Computed values

According to DFT (r2SCAN), orthorhombic Na2NiO2 [Cmc21, No. 36] has a computed lowest direct bandgap of 1.84 eV.
At the DFT (PBE) level, ZrNBr [Pmmn] shows a computed lowest direct bandgap of 1.80 eV.